Calculated properties

formula; space group; case; functional; remark; ionization potential [eV]; measured
Nowotny–Juza LiZnN (110) surface; -; thickness t = 8.7 Å; PBE; -; 3.9; -
ordered Hg0.2Zn0.8Se0.8Te0.2 (100) surface; #44; thickness t = 6.3 Å; AM05; -; 5.4; -
ordered In0.5Ga0.5Se; #164; two-dimensional crystal, 3-layer-thick film; LDA; doubtful; 5.7; -
ordered Cd0.5Hg0.5S0.5Se0.5 (11-20) surface; #156; thickness t = 4.3 Å; PBE; -; 5.8; -
Ga2NP (11-20) surface; #160; thickness t = 7.0 Å; LDA; -; 5.5; -
Ta2O5 (010) surface; #59; thickness t = 19.7 Å; PBE; -; 5.6; -
As2Se3; -; two-dimensional crystal; PBE; -; 5.2; -
Cs2O (11-20) surface; #166; thickness t = 12.8 Å; PBE0@PBE; -; 3.5; -
β-Si3N4; P63/m; (0001) surface, 7.3 Å film; r²SCAN; -; 6.0; -
Pb3SSeTe; P3m1; (11-20) surface, 8.6 Å film; PBE; -; 4.6; -
alpha-Sn; Fd-3m; (110) surface, 11.6 Å film, hydrogen-capped; PW91; -; 4.5; -
SiC; #187; two-dimensional crystal, 2-layer-thick film; rev-vdW-DF2; doubtful; 5.4; SiC (cubic, F-43m): ionisation energy = 7 eV (photoemission threshold)
PtSSe; -; sheet; PBE; doubtful; 6.3; -
SnSSe (110) surface; #109; thickness t = 5.3 Å; LDA; -; 5.5; -
ordered Cd0.4Zn0.6S (11-20) surface; #160; thickness t = 7.8 Å; AM05; -; 6.2; -
B4 MgSe (11-20) surface; -; thickness t = 4.2 Å; r²SCAN; -; 6.7; -
P-Cu2WS4; -; two-dimensional crystal, 2-layer-thick film; optB88-vdW; -; 6.0; -
H2FeO2; P-3m1; sheet, 1 layer; vdW-DF; -; 1.7; -
ordered Si0.5Ge0.25Sn0.25 (11-20) surface; #156; d_slab = 8.1 Å, hydrogen termination; PBEsol; -; 4.7; -
anatase-type ZrO2 (110) surface; -; thickness t = 5.7 Å; HSE06@PBE; -; 7.9; -
cubic SrF2 (111) surface; -; thickness t = 6.6 Å; r²SCAN; -; 8.1; SrF2 (Fm-3m): ionisation energy = 10.96 eV (printed as work function, Fermi energy plus half the gap)
Ga2TeSe; -; sheet; PBE0@PBE; doubtful; 5.8; -
Ge2PBr; -; I substituting for Br in a sheet, 1 in 8; PBE; doubtful; 5.4; -
ordered Mg0.2Hg0.8Te (100) surface; #119; thickness t = 4.6 Å; r²SCAN+rVV10; -; 5.3; -
4H-SnS2; P63mc; sheet, 4 layers; PBEsol+D3(BJ)+SOC; doubtful; 6.6; SnS2 (P-3m1): ionisation energy = 6.54 eV
SnPbSe2; -; two-dimensional crystal; PBEsol; -; 4.2; -
Mg2Ge; -; (111)-cut slab, ~11 Å thick; PBE0@PBE; -; 3.9; -
Cd2ZnSSe2 (010) surface; #8; thickness t = 6.3 Å; PBE; -; 5.8; -
ilmenite-type MgSiO3 (0001) surface; -; thickness t = 9.1 Å; HSE06@PBE; -; 6.3; -
ordered Sc0.5Al0.5N; -; (11-20)-cut slab, film thickness ~9 Å, {110}-oriented with respect to the parent cubic axes, B in place of the outermost Al; r²SCAN; -; 3.8; -
SnHfO3; #148; two-dimensional crystal, 1L; HSE06@PBE; -; 6.2; -
CdSnCl4; C2/m; sheet, 1 layer; HSE06@PBE; -; 7.3; -